- orthorhombic Sr2Rh2Sn (Fdd2, orthorhombic): r²SCAN volume 25.0 Å³/atom